[r2SCAN+rVV10] Au3ZnAl2 (#123): density of states within about 0.2 eV of the Fermi energy = 0.250 states/eV per atom